Mg6TeSeO12 [R-3] / MACE-MPA-0 (machine-learned potential) / elastic Debye temperature θ_D 619.5 K
ordered CdSe0.25Te0.75 [R3m], Sb_Se, 1 in 4 / MS2 / calculated widest gap in the density of states around E_F 0.638 eV / calculated HOMO-LUMO gap 0.000 eV
HfTaZr2Fe8 [P3m1] / PBEsol / magnetic moment 0.85 Bohr magnetons per atom
TaMoN2 [P-6] / r²SCAN / a 5.170 Å / c 5.759 Å
BN, (110) surface slab, about 8 Å thick, with In for the outermost B / revPBE / electronic density of states near the Fermi level (within about 0.2 eV) 0.255 states/eV per atom
Ag3Cu3N2 [P-4m2], Pb_Ag (site 2 of 2), 1 in 12 / LDA (remark: doubtful: it includes the strain energy of another functional's geometry) / ΔE_sub 0.38 eV
TiMoN [Imma], (100) face, 4.1 Å film / r²SCAN / electronic density of states near the Fermi level (within about 0.2 eV) 0.809 states/eV per atom
ordered Zr0.25Hf0.75O2 [Cmmm], (100) face, 10.3 Å film / PBEsol / ionization energy 6.95 eV